Simulation summary

SrRh3Zn2 in P6/mmm by PBEsol+SOC => density of states N(E) averaged over approximately EF ± 0.2 eV 1.056 states/eV per atom
Zn3HgMg2O6 in P3m1 by r2SCAN => lowest optical-branch frequency at the BZ center (negative for an imaginary mode) 18.45 1/cm
Al10NbW in P312 by HSE06 (remark: without LO-TO splitting) => top zone-centre optical mode 402 1/cm
BaLaBS4 in C2/m by DD-RSH-CAM+SOC => computed E_gap 3.53 eV
Zn2OS in Cm by PBEsol => lowest optical-branch frequency at the BZ center (negative for an imaginary mode) 71.46 1/cm
Al2PtV in P4/mmm by r2SCAN => electrical resistivity at 300 K 14.7 micro-ohm cm
Ba2SeH2 in P-3m1, at 4 GPa by r2SCAN => cell volume per atom 24.8 A^3/atom
Ge8SSe3Te4 in R-3m by HSE06 => computed min. direct gap 0.456 eV, directionally averaged hole effective mass (harmonic mean) 0.039 m_0
10H-zinc sulfide in P6_3mc, -2.4% biaxial strain in (0001), no Poisson relaxation by SevenNet-l3i5 (machine-learned potential) => strain energy 12.80 meV atom⁻¹, average in-plane stress (tensile positive) -4.451 GPa
PtAg3 in Pm-3m, +2% biaxial strain in the (111) plane by mBEEF => cell volume per atom 16.8 A^3/atom
SrCsCO3F in P-6m2, (11-20)-plane biaxial strain: -0.75% by DD-RSH-CAM => computed E_gap 9.08 eV
HfPt2S2Se4 in Cm by HSE06+D3(BJ) => computed min. direct gap 1.533 eV
4H-tin disulfide, uniaxial strain ∥ [11-20]: -3.6% by PET-OMat-S+D3(BJ) (machine-learned potential) => cell volume per atom 22.4 A^3/atom
Hf2Cr3Mn in R-3m by SCAN => cell volume per atom 14.0 A^3/atom
Sn2ZrHfS8 in Cm by vdW-DF3-opt1 => cell volume per atom 22.6 A^3/atom
Cd2Be3STe4 in Cm by MACE-MPA-0 (machine-learned potential) => shear modulus (VRH average) 22.00 GPa, E_Hill 57.37 GPa, highest Gamma-point phonon wavenumber of the calculated cell 472.3 1/cm, mixing enthalpy with respect to Imm2 Be5STe4 and Imm2 Cd5STe4 72.77 meV atom⁻¹, polycrystalline Poisson's ratio ν (Hill average) 0.304, longitudinal sound velocity vl (polycrystalline) 3.901 km s⁻¹